compound; space group; theory; energy of formation [eV/atom]
YNiO3; P21/c; HSE06; -2.41